rev-vdW-DF2 gives the transition state of hydrogen in-diffusion at the (100) surface of molybdenum (H at 1.3 at./nm², between its strongest binding sites on the surface and within 2.15 Å below it) a H height above the topmost atoms of the clean surface of -1.23 Å, a shortest H–Mo distance of 1.79 Å and an AIM atomic charge q_H of -0.47 e.

rev-vdW-DF2 gives the transition state for diffusion of H into the Co/Si-terminated CoSi2(110) surface (the most weakly bound atom of an adsorbed layer of 9.9 H atoms/nm² (8 per cell), with the others left on the surface, between its most stable site on the surface and that up to 2.15 Å deep) (remark: the saddle leads to a state with another adatom moved) a H height above the topmost atoms of the clean surface of -1.50 Å, a shortest H–Co distance of 1.50 Å, a shortest H–Si distance of 1.86 Å, a d(H–H) to the nearest other atom of the adlayer of 3.49 Å and an AIM atomic charge q_H of -0.36 e.

rev-vdW-DF2 predicts that substitutional H at a top-layer Al site of the Al/Rh-terminated RhAl(110) surface (including vacancy formation, with H sitting at the side of the vacancy) has a H height above the topmost atoms of the clean surface of 0.52 Å, a shift of H from its lattice site of 1.57 Å, a shortest H–Rh distance of 1.77 Å, an AIM atomic charge q_H of -0.16 e and a Δr$_{max}$ (host atoms) of 0.09 Å.

rev-vdW-DF2 gives the transition state for diffusion of H into the Si-terminated hexagonal MoSi2(10-11) surface (7 H adatoms per cell (9.8 per nm²), the least tightly bound one between its lowest-energy adsorbed and absorbed (up to 2.15 Å deep) states, the rest staying on the surface) a H height above the topmost atoms of the clean surface of -0.77 Å, a shortest H–Si distance of 1.77 Å, a shortest H–Mo distance of 1.80 Å, a d(H–H) to the nearest other atom of the adlayer of 2.33 Å and an AIM atomic charge q_H of -0.58 e.